r2SCAN gives GaBr2 in Cm (on the lattice of GaI2) a hole mass (harmonic mean over directions) of 2.004 m_e.

r2SCAN gives Mg3Hg5S8 in R3m (P = 2 GPa) a hole mass (harmonic mean over directions) of 0.307 m_e.

mBJ predicts that Ca4GaTaO8 in Cmmm (remark: doubtful) has a hole mass (harmonic mean over directions) of 1.944 m_e.

PBEsol gives YZrNO2 in I2_12_12_1 a hole mass (harmonic mean over directions) of 1.026 m_e.

HSE06 predicts that CuV2O6 in P-1 (+1% uniaxial strain along [001]) (remark: doubtful) has a hole mass (harmonic mean over directions) of 2.620 m_e.

LDA gives tin monocarbide in P6_3mc (+1.6% [11-20] uniaxial strain) a hole mass (harmonic mean over directions) of 0.229 m_e, an energy relative to the unstrained cell of 2.907 meV/atom and a uniaxial stress, positive in tension of 3.676 GPa.

r2SCAN predicts that SrRhO6Br in P312 has a hole mass (harmonic mean over directions) of 1.959 m_e, a shear modulus (Hill average) of 50.47 GPa, a Young's modulus (Hill average) of 130.7 GPa, an elastic constant C11 of 232.5 GPa and an elastic constant C12 of 109.8 GPa.

MS0 predicts that Hf2N2Se in P6_3/mmc ((0001) biaxial strain, ε∥ = +1.6%, ε⊥ = 0) has a hole mass (harmonic mean over directions) of 0.411 m_e, an energy relative to the unstrained cell of 8.865 meV/atom and a mean in-plane stress, positive in tension of 6.386 GPa.

SOGGA predicts that SrGeCl6 in R-3m (remark: doubtful: it relaxed to a cell whose proportions differ from the given one's by over 8%) has a hole mass (harmonic mean over directions) of 2.820 m_e, an elastic constant C11 of 5.14 GPa, an elastic constant C12 of 1.98 GPa, an elastic constant C13 of 9.18 GPa and an elastic constant C33 of 66.87 GPa.

GLLB-SC predicts that C10H4N2S2 in P-1 has a hole mass (harmonic mean over directions) of 2.017 m_e.

r2SCAN predicts that Sr3Ga3Ge2TaO14 in P321 (+3% biaxial strain in the (0001) plane) (remark: doubtful) has a hole mass (harmonic mean over directions) of 3.052 m_e.

PBEsol predicts that Cd3HgZn4S8 in R3m has a hole mass (harmonic mean over directions) of 0.416 m_e.

WC gives Tl2ZnF4 in I4/mmm a hole mass (harmonic mean over directions) of 1.603 m_e.

PBEsol predicts that La4SeS3O4 in Cm (remark: doubtful) has a hole mass (harmonic mean over directions) of 0.810 m_e.

mBEEF predicts that ilmenite-type lithium metaniobate (+2.25% [1-100] uniaxial strain, lateral dimensions fixed) (remark: doubtful) has a hole mass (harmonic mean over directions) of 1.919 m_e.

r2SCAN+D3(BJ)-ATM gives CH7P7O4 in Pc ((100) in-plane biaxial strain of -1%) (remark: doubtful) a hole mass (harmonic mean over directions) of 1.476 m_e.